crystal; space group; case; functional; ionization potential (IP) [eV]
Pb3SeTe2 (010) surface; C2/c, #15; 6.7 Å thin film; HISS; 4.65